MgPt<sub>5</sub>Pd<sub>2</sub>(100) surface in I4/mmm, 9.7 Å film
functional: r2SCAN+SOC
remark: doubtful: it includes the strain energy of another functional's geometry
surface energy per unit area: 2.00 J m⁻²

ordered PbS<sub>0.25</sub>Se<sub>0.25</sub>Te<sub>0.5</sub>(010) surface in C2/m, 11.0 Å film
functional: PBEsol
surface energy per unit area: 0.46 J m⁻²

KMnVF<sub>6</sub>(11-20) surface in P312, 10.9 Å film
functional: r2SCAN+rVV10
remark: doubtful: it includes the strain energy of another functional's geometry
surface energy per unit area: 0.51 J m⁻²

LiLaSn<sub>2</sub>(100) surface in Cmcm, 11.3 Å film
functional: PBEsol
surface energy per unit area: 0.87 J m⁻²

TiCrAlC(11-20) surface in P-6m2, 4.4 Å film
functional: PBEsol
surface energy per unit area: 2.62 J m⁻²

ScWN<sub>3</sub>(010) surface in P2<sub>1</sub>/m, 6.9 Å film
functional: HSE06
surface energy per unit area: 1.38 J m⁻²

Sr2Ni3 in Cmce, (110) surface, 6.7 Å film
functional: PBEsol
surface energy per unit area: 1.07 J m⁻²

AgCu<sub>2</sub>Al<sub>2</sub>(100) surface in P4/mbm, 7.1 Å film
functional: LDA
remark: doubtful: it includes the strain energy of another functional's geometry
surface energy per unit area: 1.65 J m⁻²

Mg<sub>4</sub>Au<sub>2</sub>In(10-11) surface in R-3m, 11.9 Å film
functional: HISS
remark: doubtful: it includes the strain energy of another functional's geometry
surface energy per unit area: 0.87 J m⁻²

MgLaPd<sub>2</sub>(10-10) surface in R-3m, 7.8 Å film
functional: r2SCAN
surface energy per unit area: 1.12 J m⁻²

Au<sub>9</sub>Sn(100) surface in C2/m, 14.0 Å film
functional: PBEsol
surface energy per unit area: 1.11 J m⁻²

TiCu<sub>2</sub>(100) surface in Cmcm, 11.8 Å film
functional: PET-OMAD-S (machine-learned potential)
surface energy per unit area: 2.20 J m⁻²

NaSe(11-20) surface in P6<sub>3</sub>/mmc, 9.3 Å film
functional: PBEsol
surface energy per unit area: 0.36 J m⁻²

SrRuNiO<sub>6</sub>(11-20) surface in P312, 10.0 Å film
functional: r2SCAN
surface energy per unit area: 0.76 J m⁻²

NiAu6Cu5 in Immm, (001) surface, 17.9 Å film
functional: PET-OMat-S (machine-learned potential)
surface energy per unit area: 1.11 J m⁻²

ordered Cs<sub>0.5</sub>Rb<sub>0.5</sub>BiS<sub>2</sub>(100) surface in C2, 11.8 Å film
functional: PBEsol
surface energy per unit area: 0.21 J m⁻²